Computed values

*Mo(CH₂CHCHCH₂)₃ → *Mo(CH₂CHCHCH₂)₂ + *CH₂CHCHCH₂ on Mo(110) (CH₂CHCHCH₂ precoverage 1.7 nm⁻²) (surface cell area 1.75 nm²) was studied in harmonic transition-state theory on optB88-vdW//rev-vdW-DF2 (remark: the same calculation in rev-vdW-DF2 missed its lab check on clean surfaces' barriers; the barrier may be far too high, as the path may not begin at the reactant's lowest pose; a lower path, on which other bonds change too, may exist; any barrier to entering the layer is left out; only an estimate, as no saddle converged; may be too fast, as any rise to the separated fragments isn't counted), where its log10 of the reactive sticking coefficient at 300 °C, neglecting site blocking by the layer equals 0.0.